Simulation summary

MACE-MPA-0 (machine-learned potential) predicts that tetragonal Cs2FeBrF6 (space group I4/mmm) (+1.2% [110] uniaxial strain) has a total energy per atom referenced to zero strain of 0.288 meV atom⁻¹ and a tension-positive uniaxial stress of 0.373 GPa.
PBEsol gives CrAl4 (space group I4/m) (spins alternating (110) planes) an atomic volume of 14.3 A^3/atom.
PBEsol predicts that triclinic SiO2 (space group P1) (remark: doubtful: it relaxed to a cell whose proportions differ from the given one's by over 8%) has a reciprocal of the direction-averaged inverse hole effective mass of 4.644 m0.
PET-MAD-S 1.6 (machine-learned potential) predicts that trigonal Hf2MoSe3Te3 (space group P3m1) (remark: doubtful: it includes the strain energy of another functional's geometry) has a ΔEf of -0.96 eV/atom.
PBEsol+SOC predicts that cubic Rb2UBr6 (space group Fm-3m) (ε_biax = +3% in the (001) plane) (remark: doubtful) has a DOS within ~0.2 eV of EF of 0.695 states/eV per atom.
HSE06 predicts that monoclinic Hf4Zn2Ga5 (space group P2/m) has a DOS within ~0.4 eV of EF of 0.308 states/eV per atom.
SCAN+rVV10 predicts that monoclinic Sb3S4 (space group C2/m) has an atomic volume of 24.8 A^3/atom.
PET-OMat-S (machine-learned potential) predicts that cubic UPt4Ag (space group F-43m) has an atomic volume of 17.9 A^3/atom.